Calculated properties

| crystal | method | result |
|---|---|---|
| Ni₃P(110) on MgPSe₃(0001) | r²SCAN+rVV10 | shortest interfacial contact distance 2.29 angstrom; interface dipole 0.253 eV |
| Ca₃PN(110) on SiO₂(110) (I4̄2d), coincidence cell 2 | r²SCAN+rVV10 | shortest interfacial contact distance 1.64 angstrom |
| TaSi₂(101̄1) on ZnAs(100) | r²SCAN+rVV10 | shortest interfacial contact distance 2.37 angstrom; interface dipole -0.481 eV |
| P63/mmc Mg(0001) on P41212 SiO2(001) | r²SCAN+rVV10 | shortest interfacial contact distance 1.97 angstrom |
| Fm-3m HfN(100) on P63/mmc MoS2(0001), fit 2 | r²SCAN+rVV10 | shortest interfacial contact distance 2.70 angstrom; interface dipole -2.62 eV |
| Sr(0001) on SiO₂(101) (I4̄2d), coincidence cell 2 | r²SCAN+rVV10 | shortest interfacial contact distance 2.34 angstrom |
| TaN(101̄1) (P6̄m2) on BaSe₃(100), coincidence cell 4 | r²SCAN+rVV10 | shortest interfacial contact distance 2.39 angstrom; interface dipole -1.32 eV |
| TiN(100) on Cs₂O(0001) | r²SCAN+rVV10 | shortest interfacial contact distance 3.46 angstrom; interface dipole 1.17 eV |
| Ir(110) on SrNb₂O₆(010) | r²SCAN+rVV10 | shortest interfacial contact distance 1.95 angstrom; interface dipole 0.922 eV |
| Ta₃Al₂C(110) on RbLuS₂(0001) | r²SCAN+rVV10 | shortest interfacial contact distance 3.31 angstrom; interface dipole 2.68 eV |
| Au(111) on CuAlS₂(110), coincidence cell 2 | r²SCAN+rVV10 | shortest interfacial contact distance 2.47 angstrom; interface dipole 0.0362 eV |
| Nb₂AlC(0001) on GaPO₄(101̄0), coincidence cell 2 | r²SCAN+rVV10 | shortest interfacial contact distance 2.23 angstrom; interface dipole 0.768 eV |
| MoO₃(100) on cubic C(110) | r²SCAN+rVV10 | shortest interfacial contact distance 1.39 angstrom |
| Pd₃S(001) on Ge₂Sb₂Te₅(0001) | r²SCAN+rVV10 | shortest interfacial contact distance 2.57 angstrom; interface dipole 0.402 eV |
| ZrN(100) on Cu₃PSe₄(110) | r²SCAN+rVV10 | shortest interfacial contact distance 2.63 angstrom; interface dipole -2.20 eV |
| P63/mmc NiSb(10-10) on Fd-3m C(110), fit 4 | r²SCAN+rVV10 | shortest interfacial contact distance 2.15 angstrom |
| YPO₄(110) on Si(111), coincidence cell 2 | r²SCAN+rVV10 | shortest interfacial contact distance 1.83 angstrom |
| Cmc21 BaZnF4(010) on I-42d SiO2(100) | r²SCAN+rVV10 | shortest interfacial contact distance 1.61 angstrom |
| HfN(100) on CuBSe₂(101) | r²SCAN+rVV10 | shortest interfacial contact distance 2.02 angstrom; interface dipole -1.75 eV |
| Fe₃C(010) on SiC(110) (F4̄3m), coincidence cell 2 | r²SCAN+rVV10 | shortest interfacial contact distance 1.91 angstrom; interface dipole -0.813 eV |
| Pm-3m VRh3(110) on I-42d CuAlS2(110) | r²SCAN+rVV10 | shortest interfacial contact distance 2.33 angstrom; interface dipole -0.786 eV |
| TiGa₃(112) on WO₃(001), coincidence cell 2 | r²SCAN+rVV10 | shortest interfacial contact distance 1.83 angstrom; interface dipole -2.29 eV |
| Nb(100) on LaN(100) | r²SCAN+rVV10 | shortest interfacial contact distance 2.04 angstrom; interface dipole 1.23 eV |
| Sr₃SnO(100) on GeSe(001) | r²SCAN+rVV10 | shortest interfacial contact distance 1.93 angstrom; interface dipole -1.71 eV |